Simulation summary

formula & space group & case & method & remark & result \\
\hline
Nb3CN2 & Immm & (001) surface, 9.4 Å film & PBEsol & - & work function Φ 3.53 eV \\
Zr4I4Br3Cl & P1 & - & rVV10 & doubtful & average electron effective mass 0.83 m_e \\
Li4ZnN2 & R-3m & - & r²SCAN & - & lattice constant a 3.601 Å; c-axis length 19.08 Å \\
Mo6RhPb & Pm-3, No. 200 & - & MACE-MPA-0 (machine-learned potential) & - & ΔH_mix relative to Mo3Rh (Pm-3n) and Mo3Pb (Pm-3n) 19.96 meV atom⁻¹ \\
CrB-type ScSi (100) & - & 5.9 Å thick & HSE06 & - & near-Fermi-level density of states (DOS, window half-width ≈ 0.2 eV) 0.831 states/eV per atom \\
zircon-type ScVO4 & I41/amd & (110) surface, 7.2 Å film & r²SCAN+D3(BJ)-ATM & doubtful: it includes the strain energy of another functional's geometry & surface formation energy 1.02 J m-2 \\
Mg2Cd3S3Se2 (11-20) & R3m, No. 160 & 6.2 Å thick & PBEsol+D3 & doubtful: it includes the strain energy of another functional's geometry & surface formation energy 0.69 J m-2 \\
LiRuO3 & R-3c & (11-20) surface, 10.1 Å film & PBEsol+DMFT & - & maximum long-time d-shell magnetic moment in the paramagnetic phase 0.518 Bohr magnetons; highest instantaneous on-site magnetic moment of the d electrons 1.718 Bohr magnetons; quasiparticle mass enhancement factor m*/mb 1.396 \\